| compound | symmetry | case | functional | remark | result |
|---|---|---|---|---|---|
| Ca$_2$MgPd$_2$ | Immm, orthorhombic | neutral Ca vacancy, Ca-rich regime | r2SCAN | ends as Mg on Ca's site beside a vacancy of Mg | energy of formation 1.9 eV |
| BaAg2Au | R-3m | - | r2SCAN | - | electric field gradient V$_{zz}$ at Au 26.6 ×10²¹ V/m²; Au quadrupolar asymmetry parameter η$_Q$ 0.00; abs(C$_Q$) for Au 351 MHz; Au NQR frequency ν$_{NQR}$ (highest line) 176 MHz |
| wolframite-type scandium orthoniobate | - | Sc-on-Nb antisite, under the most favorable growth conditions for the defect | r2SCAN with HSE06 band edges | further charges may be stable | formation energy ΔE$_f$ with the Fermi level at the center of the bandgap 1.04 eV |
| CaMgB$_{14}$ | Imma, orthorhombic | B vacancy, Wyckoff site 8h, x = 0, y = 0.14, z = 0.38 | r2SCAN with HSE06 band edges | - | E$_{CBM}$ - E(2−/−) 0.06 eV |
| La5MnOs3O16 | P-1 | - | r2SCAN | - | width of the magnon spectrum 59 meV; maximum spin wave speed c$_{max}$ 7.1 km/s |
| Nb$_6$MnRh | Pm$\bar{3}$, cubic | - | r2SCAN | - | antiferromagnetic ordering temperature 178 K; MFA critical temperature T$_c$ 348 K; Curie–Weiss temperature -284 K |
| AlCr$_2$VS$_6$ | R3, rhombohedral | - | r2SCAN with spin–orbit coupling | - | magnetocrystalline anisotropy energy per unit volume -0.083 MJ/m³; E$_{MAE}$ -0.030 meV per magnetic atom |
| Y$_2$Fe$_3$Ru | P6$_3$/mmc, hexagonal | - | r2SCAN with spin–orbit coupling | - | local orbital moment on Fe for spin quantisation along the c axis 0.050 μ_B; local orbital moment on Ru for spin quantisation along the c axis 0.034 μ_B; iron orbital moment m$_{orb}$ for S ∥ a 0.053 μ_B |